DFT results

r2SCAN run on interstitial N at the coincidence interface of tetragonal MoSi2(110) with Ru(0001), most stable site, one solute atom per 1.24 nm², matched at 7:19 surface cells, rotated by 4.2°, Ru strained by 1.6% and 1.3% (remark: an idealized interface, with no sites tried inside the Ru) finished: closest N-Si separation at the solute atom = 1.92 angstrom, closest N-Ru separation at the solute atom = 1.93 angstrom, closest N-Mo separation at the solute atom = 2.06 angstrom, net atomic charge of the N solute (Bader) = -1.42 e, atomic volume of the N solute (Voronoi) = 8.8 Å3